Calculated properties

Task: estimate the vdW-DF3-opt1 result for HfZrMoAu [P4mm].
Answer: average volume per atom 18.5 Å³/atom

Task: estimate the PBEsol result for Li2Ag2TiSe4 [C222].
Answer: average volume per atom 25.0 Å³/atom

Q: What does PET-OMat-S (machine-learned potential) give for TiNiCoAl [F-43m]?
A: The polycrystalline shear modulus in the Voigt-Reuss-Hill approximation is 59.74 GPa, the aggregate Young's modulus Y (VRH) is 159.9 GPa, the elastic stiffness coefficient c$_{11}$ is 200.7 GPa, the elastic stiffness coefficient c$_{12}$ is 147.3 GPa, the elastic stiffness coefficient c$_{44}$ is 101.6 GPa and the ν (Hill average) is 0.339.

Q: What does r2SCAN give for infinite-layer CuO$_{2}$Sr [P4/mmm, #123] (uniaxial [100] strain of +0.75%)?
A: The average volume per atom is 13.2 Å³/atom.

Task: estimate the r2SCAN+SOC result for C$_{5}$Ta$_{6}$ [C2/m, #12] ((001) biaxial strain, ε = -2%).
Answer: DOS within ~0.4 eV of E$_{F}$ 0.305 states/eV per atom, strain energy E$_{s}$ 16.61 meV atom⁻¹ and average in-plane stress (tensile positive) -11.41 GPa

Q: What does PBEsol give for GeSi$_{2}$W$_{6}$ [P$\bar{6}$2m, #189]?
A: The minimum optical phonon frequency ω$_{min}$ at the Γ point (imaginary modes negative) is 42.12 cm⁻¹.

Q: What does PBEsol give for CdCl$_{6}$RhTl [P312, #149] (biaxially strained by +1% in the (10$\bar{1}$0) plane, cell otherwise fixed)?
A: The calculated direct gap E$_{g}$,dir is 1.714 eV.

Task: estimate the r2SCAN result for Heusler Fe$_{2}$MnSi ((110) biaxial strain, ε = -1.6%) (remark: without LO-TO splitting).
Answer: top zone-centre optical mode 385 cm⁻¹